PtVS2Se2 (C2/m), uniaxially strained by +1% along [001] / PBE+D3(BJ) / mean atomic volume: 18.8 Å3/atom
YLaO3 (P3m1), -1.2% (0001) biaxial strain / PW91 (remark: doubtful) / direction-averaged hole mass m_h (harmonic mean): 1.183 mₑ
PbSnSr6O2 (P4/mmm), P4/mmm chemical order, 67% hetero-pairs / PBE / mean atomic volume: 27.9 Å3/atom
GeSc2Te4 (I-4m2) / PBEsol (remark: doubtful: the gap is so narrow that the bands may be crossed or inverted) / computed band gap E_g: 0.09 eV
NbWTe4 (P-6m2), +1.2% uniaxial strain along [1-100] / rev-vdW-DF2 / a-axis lattice constant: 3.631 angstrom / c: 13.84 angstrom / theoretical density: 8.332 g cm⁻³ / mean nearest-neighbor separation: 2.770 angstrom / shortest Nb nearest-neighbour distance: 2.792 angstrom / first-shell Nb bond distance (max.): 2.801 angstrom
TlAgTeO3 (Iba2), shear strain of +1.12% between the [100] and [010] directions / rev-vdW-DF2 / effective mass of electrons: 0.58 mₑ
TiAlO3 (P3m1), constrained to the AlYO3 lattice / PBE+D3(BJ) / magnetic moment: 0.19 μB/atom
PdLa4Ge8 (Pmm2), at a pressure of 5 GPa / PBEsol / DOS within ~0.4 eV of E_F: 0.526 states/eV per atom
Mg2SiO4 (P-3m1), initial space group C2/m / HSE06@PBE / computed minimum vertical band gap: 6.639 eV [experiment: Mg2SiO4 (forsterite, Pnma): band gap 8.7 eV (300 K, normal-incidence specular reflectance)]
W2MoN3 (P-62c), +2% (11-20) biaxial strain / vdW-DF / DOS within ~0.4 eV of E_F: 0.460 states/eV per atom
Ru2CaSrO6 (Imm2), under uniaxial strain of +2% in the [100] direction, other dimensions fixed / WC / computed band gap E_g: 0.00 eV
α-cristobalite SiO2 (P41212), +2% biaxial strain in the (110) plane / LDA / effective mass of electrons: 0.55 mₑ [experiment: SiO2 (amorphous): electron mass 0.5 m_e (film, tunnelling effective mass, thermally grown thin oxide, Fowler-Nordheim tunnelling)]
Pt2Co3Mn3 (P-4m2), uniaxially strained by +1% along [001] / PBE / a-axis lattice constant: 3.681 angstrom / c: 7.704 angstrom / theoretical density: 11.64 g cm⁻³ / mean nearest-neighbor separation: 2.603 angstrom / shortest Co nearest-neighbour distance: 2.603 angstrom / first-shell Co bond distance (max.): 2.718 angstrom
Co3Mo3Ti2 (Amm2) / WC (remark: doubtful: it includes the strain energy of another functional's geometry) / formation energy per atom: 0.10 eV atom⁻¹
half-Heusler SnNiTi, +0.75% (001) biaxial strain / PBE / strain energy: 1.314 meV/atom / half-trace of the in-plane stress tensor (compression negative): 1.765 GPa
TaNbN2 (P-6m2) / LDA (remark: doubtful: it includes the strain energy of another functional's geometry) / formation energy per atom: -1.83 eV atom⁻¹